DFT results

compound	symmetry	case	method	remark	result
InGaN2	P-4m2	-	the study of doping limits (r²SCAN, against HSE06's band edges)	-	p-type pinning energy relative to the VBM 0.05 eV
orthorhombic NaThAgPo3	Pnma, No. 62	without spin polarization	r²SCAN+rVV10	-	enthalpy of formation -0.8 eV per atom
Fe5SiN6	C2	-	DFT-r2SCAN	-	shear modulus G 73 GPa; Young's modulus (Y) 192 GPa
NiAs-type PtSn(10-10) slab	-	-	DFT-r2SCAN	on (10−10), nearest to Pt and Sn	ΔE‡_diss from H2S(g) (r²SCAN) 0.14 eV; r2SCAN E_act for H2S_ads dissociation 0.29 eV; ETS for H2S dissociation in r2SCAN 0.14 eV; energy of dissociatively adsorbed H2S with adjacent fragments, using the r²SCAN functional -0.82 eV
orthorhombic Al2Te2S	C222_1, No. 20	-	DFT-HSE06	-	calculated lowest direct bandgap 2.68 eV; bandgap calculated with spin–orbit coupling (SOC) 2.50 eV
triclinic Rb2KGaO(O2)2	P-1, No. 2	-	derived from HSE06, and from the study of self-trapping (r²SCAN, with the carrier's self-interaction removed), with any spin-orbit correction	-	calculated separation of the self-trapped hole level from the CBM (any SOC correction included in the gap) 1.91 eV
tetragonal La4AlN3	I4mm, No. 107	-	DFT-r2SCAN	-	enthalpy of formation -1.2 eV per atom
luzonite-type InGa3As4	-	-	r²SCAN+rVV10	-	enthalpy of formation -0.4 eV per atom
AgTa2Re2O12	C2	-	DFT-r2SCAN	-	average volume per atom 13 A^3/atom
rhombohedral Cs2CaHgF6	R3, No. 146	-	derived from HSE06, and from the study of self-trapping (r²SCAN, with the carrier's self-interaction removed), with any spin-orbit correction	-	calculated band gap (including any spin-orbit correction) minus the self-trapped electron level depth 1.69 eV
orthorhombic Ba3TaF11	Cmc2_1, No. 36	-	DFT-HSE06	-	calculated lowest direct bandgap 6.89 eV
rhombohedral Li3GaO3	R-3, No. 148	-	r²SCAN+rVV10	-	average volume per atom 9 A^3/atom